H3OCl (R3m, No. 160) by r2SCAN+rVV10 shifted to the HSE06 gap => refractive index at 589 nm (across c) 1.66, refractive index at 589 nm (along c) 1.55